[RPBE ΔSCF on r2SCAN+rVV10 geometries] RuAl(110) (clean surface), surface Ru atom (bonded to 6 Al and 4 Ru, and to N of the adsorbate; 0.1 Å above the adsorbate-free surface's top heavy atom) beside reacted Sn(NMe2)4 (split into C6H18N3Sn (on Al and Ru) and C2H6N (on Al and Ru)), adsorption density 1.00 nm⁻² (remark: its lab check passed, but had no case like this; other products may be lower): Ru 3d5/2 CLS relative to the substrate component = 0.05 eV
[r2SCAN ΔSCF on r2SCAN+rVV10 geometries] Mo(110) (clean surface), Ru atom (in C8H10O2Ru; bonded to 6 C, and to 3 Mo of the surface) of the adsorbed product of the step Ru(dmbd)(CO)3 → Ru(dmbd)(CO)2* + CO* (dmbd = 2,3-dimethylbutadiene), adsorption density 0.89 nm⁻² (remark: not checked against measurements; the product may have lower forms; less sure for a transition metal in a compound): core-level Ru 3d5/2 binding-energy shift (relative to Ru bonded to 7 C in gaseous Ru(dmbd)(CO)3, after adding the adsorbate-free surface's work function) = -2.50 eV, initial-state part of the Ru 3d5/2 shift (relative to Ru bonded to 7 C in gaseous Ru(dmbd)(CO)3, after adding the adsorbate-free surface's work function) = 0.08 eV, final-state (screening) part of the Ru 3d5/2 shift (relative to Ru bonded to 7 C in gaseous Ru(dmbd)(CO)3, after adding the adsorbate-free surface's work function) = -2.58 eV
[RPBE ΔSCF on r2SCAN+rVV10 geometries] Rh(111) (clean surface), Ru atom (in C8H10O2Ru; bonded to 6 C, and to Rh of the surface) of the adsorbed product of the step Ru(dmbd)(CO)3 → Ru(dmbd)(CO)2* + CO* (dmbd = 2,3-dimethylbutadiene), adsorption density 1.01 nm⁻² (remark: not checked against measurements; the product may have lower forms; less sure for a transition metal in a compound): core-level Ru 3d5/2 binding-energy shift (relative to Ru bonded to 7 C in gaseous Ru(dmbd)(CO)3, after adding the adsorbate-free surface's work function) = -2.14 eV
[HSE06 ΔSCF on r2SCAN+rVV10 geometries] a-SiO₂ with OH coverage of 4.1 nm⁻², Ru atom (in a molecule with no bond to the surface; bonded to 10 C) of intact adsorbed RuCp2, adsorption density 0.69 nm⁻² (remark: not checked against measurements; one small patch, and a learned potential made the glass; the surface is metastable, as it has a lower form; less sure for a transition metal in a compound): core-level Ru 3d5/2 binding-energy shift (relative to Ru bonded to 10 C in gaseous RuCp2) = 0.26 eV